When SnO2 (P42/mnm) is measured, the cohesive energy is 1381.1 kJ/mol (enthalpy of atomisation at 298.15 K). When SnO2 (phase not stated) is measured, the density is 6950 kg/m³ (tetragonal). r2SCAN+rVV10 predicts that SnO₂ (space group Pnma, #62) has a density of 6.51 g/cm³, an energy above competing phases of 110 meV/atom and a cohesive energy of 4.90 eV/atom.

DFT (r2SCAN) predicts that BePdSi (space group F4̄3m, #216) has an energy of formation of -0.2 eV per atom.

r2SCAN+rVV10 gives KLiAl2Sb2 (space group P-6m2) a volume of 27 Å³ per atom.

hybrid DFT (HSE06) gives NaRbSiO₃ (space group P2₁, #4) a calculated least direct gap of 5.79 eV.

DFT (r2SCAN) gives PbGeBrF₃ (space group P3m1, #156) a volume of 21 Å³ per atom.

HSE06 with spin-orbit coupling gives WTa₂Bi₂K₂O₁₂ (space group Aea2, #41) a band gap with spin-orbit coupling in HSE06 of 1.88 eV, a spin splitting at the valence edge in HSE06 of 0.000 meV, a spin splitting at the conduction edge in HSE06 of 140 meV, a Rashba coefficient of the conduction edge in HSE06 of 0.85 eV Å, a share of Rashba's pattern in the conduction edge's spins in HSE06 of 50 % and a share of the conduction edge's spins on one axis in HSE06 of 100 %.

hybrid DFT (HSE06) predicts that K₂GeF₆ (space group P3̄m1, #164) has a calculated band gap of 8.8 eV.

DFT (r2SCAN) gives AlPdMg (space group P4/nmm, #129) an energy of formation of -0.6 eV per atom.